Calculated properties

| Crystal | Space group | Theory | Remark | Structural energy difference relative to the P6222 form [meV/atom] |
|---|---|---|---|---|
| ZrGe2 (zirconium digermanide) | P6/mmm | RPA@r²SCAN | - | 451.5 |
| Mg2Ni | Fm-3m | revTPSS | doubtful: it includes the strain energy of another functional's geometry | 280.2 |